At the HSE06 level, Siᵢ in β-silicon nitride (charge -1, spin 1/2, about Cs symmetry, nucleus: N with 3 Si at 1.74 to 1.76 Å, 3.07 Å from the atom with the most spin, mean of 2 alike) shows a principal component of A(¹⁴N) with the smallest absolute value of 2.71 MHz, an intermediate-magnitude principal value of the ¹⁴N hyperfine tensor of 2.74 MHz, a ¹⁴N HFC tensor principal value of greatest magnitude of 5.38 MHz and a core spin-polarisation contribution to the ¹⁴N Fermi contact term of -0.73 MHz.